DFT results

According to r²SCAN, CaGa4 [I4/mmm] has a chroma √(a*² + b*²) of 2, a lightness L* of 82, a b* value of -2, a minimum principal-axis plasma energy ħω_p,min of 2.93 eV, a −ε_1/ε_2 at 633 nm of 0.00 and a reflectivity at 633 nm of 58 %. At the PBEsol level, ScBC [P-6m2, #187] (wavelength: 633, thickness: 10) shows a chroma √(a*² + b*²) of 2, a solar-weighted absorptance of a planar surface of 42 %, a daylight transmittance at a film thickness of 10 nm of 25 %, a width of the photon-energy interval showing hyperbolic behaviour of 0.00 eV and a reflectivity difference ΔR between polarisations at λ = 633 nm of 3 points. At the PBEsol level, LuZnSi [P-6m2] (wavelength: 633, thickness: 10) shows a chroma √(a*² + b*²) of 7, a solar-weighted absorptance of a planar surface of 50 %, a daylight transmittance at a film thickness of 10 nm of 26 %, a width of the photon-energy interval showing hyperbolic behaviour of 0.00 eV and a reflectivity difference ΔR between polarisations at λ = 633 nm of 11 points. According to r2SCAN+D4, ZrI3 [P63/mcm] has a chroma √(a*² + b*²) of 11, a lightness L* of 48, an a* value of 1, a b* value of -11, a minimum principal-axis plasma energy ħω_p,min of 0.62 eV and a −ε_1/ε_2 at 633 nm of 0.00. At the PBE level, Li2MgSn2 [I4/mmm, #139] (wavelength: 300, thickness: 10) shows a chroma √(a*² + b*²) of 14, a solar-weighted absorptance of a planar surface of 26 %, a daylight transmission through a film of thickness 10 nm of 31 % and a width of the photon-energy interval showing hyperbolic behaviour of 0.36 eV. According to PBEsol, PdGe [Pm-3m, #221] (wavelength: 800, thickness: 10) has a chroma √(a*² + b*²) of 33, a solar-weighted absorptance of a planar surface of 25 %, a daylight transmittance at a film thickness of 10 nm of 45 %, a width of the photon-energy interval showing hyperbolic behaviour of 0.00 eV and a reflectivity difference ΔR between polarisations at λ = 800 nm of 0 points. According to r²SCAN, Ti3Ir2B2 [Cmmm, #65] (wavelength: 633, thickness: 10) has a chroma √(a*² + b*²) of 3, a solar-weighted absorptance of a planar surface of 42 %, a daylight transmission through a film of thickness 10 nm of 18 % and a width of the photon-energy interval showing hyperbolic behaviour of 0.36 eV. According to r²SCAN, Cu3Se8 [R-3, #148] has a chroma √(a*² + b*²) of 15, a lightness L* of 58, an a* value of -3, a b* value of -15, a solar-weighted absorptance of a planar surface of 54 % and a daylight transmittance at a film thickness of 200 nm of 1 %. According to r2SCAN+rVV10, Y7Ru2Rh4Cl2 [I4/mmm, #139] (wavelength: 633, thickness: 10) has a chroma √(a*² + b*²) of 7, a solar-weighted absorptance of a planar surface of 45 %, a daylight transmittance at a film thickness of 10 nm of 44 %, a width of the photon-energy interval showing hyperbolic behaviour of 0.00 eV and a reflectivity difference ΔR between polarisations at λ = 633 nm of 6 points. According to PBEsol, Th2MgTe [Fm-3m, #225] (wavelength: 633, thickness: 10) has a chroma √(a*² + b*²) of 5, a solar-weighted absorptance of a planar surface of 28 %, a daylight transmittance at a film thickness of 10 nm of 23 %, a width of the photon-energy interval showing hyperbolic behaviour of 0.00 eV and a reflectivity difference ΔR between polarisations at λ = 633 nm of 0 points. According to PBE, Mg2PtCd [Fm-3m, #225] (wavelength: 633, thickness: 10) has a chroma √(a*² + b*²) of 7, a solar-weighted absorptance of a planar surface of 22 %, a daylight transmittance at a film thickness of 10 nm of 28 %, a width of the photon-energy interval showing hyperbolic behaviour of 0.00 eV, a reflectivity difference ΔR between polarisations at λ = 633 nm of 0 points and a mean absorption cross section per unit volume of a small sphere in water at wavelengths from 400 to 700 nm of 18.3 μm² per μm³. At the PBEsol level, SrMgIn8 [P4/m, #83] (wavelength: 633, thickness: 10) shows a chroma √(a*² + b*²) of 1, a solar-weighted absorptance of a planar surface of 16 %, a daylight transmission through a film of thickness 10 nm of 15 % and a width of the photon-energy interval showing hyperbolic behaviour of 0.00 eV. According to r2SCAN+rVV10, NiAs-type PtSb [P6_3/mmc, #194] (wavelength: 633, thickness: 10) has a chroma √(a*² + b*²) of 5, a solar-weighted absorptance of a planar surface of 29 %, a daylight transmittance at a film thickness of 10 nm of 24 %, a width of the photon-energy interval showing hyperbolic behaviour of 0.00 eV and a reflectivity difference ΔR between polarisations at λ = 633 nm of 12 points. At the PBE level, Mg6Pd [I4/mmm] (wavelength: 532, thickness: 10) shows a chroma √(a*² + b*²) of 2, a solar-weighted absorptance of a planar surface of 11 %, a daylight transmission through a film of thickness 10 nm of 33 % and a width of the photon-energy interval showing hyperbolic behaviour of 0.00 eV. At the r²SCAN level, Ca2AuSiI [R3m, #160] (wavelength: 633, thickness: 10) shows a chroma √(a*² + b*²) of 9, a solar-weighted absorptance of a planar surface of 67 %, a daylight transmittance at a film thickness of 10 nm of 51 %, a width of the photon-energy interval showing hyperbolic behaviour of 0.00 eV and a reflectivity difference ΔR between polarisations at λ = 633 nm of 1 points. According to PBE, Sc3ReC4 [Immm, #71] (wavelength: 633, thickness: 10) has a chroma √(a*² + b*²) of 6, a solar-weighted absorptance of a planar surface of 52 %, a daylight transmission through a film of thickness 10 nm of 27 % and a width of the photon-energy interval showing hyperbolic behaviour of 0.00 eV.